Na$_3$MnTi$_2$Se$_6$ (space group P$\bar{1}$); r²SCAN shifted to the HSE06 gap; refractive index at long wavelengths 2.99; electronic permittivity 8.93; refractive index at 589 nm 2.79; birefringence at long wavelengths 0.703; birefringence at 589 nm 1.159; onset of direct absorption at 1 per μm 1.25 eV